{"compound": "γ-titanium monohydride", "space_group": "P4_2/mmc", "method": "rev-vdW-DF2", "shortest H-H distance [Å]": 2.289, "shortest H-Ti distance [Å]": 1.861, "shortest Ti-Ti distance [Å]": 2.935}
{"compound": "fcc rhodium monohydride", "method": "rev-vdW-DF2", "shortest H-H distance [Å]": 2.845, "shortest H-Rh distance [Å]": 2.012, "shortest Rh-Rh distance [Å]": 2.845}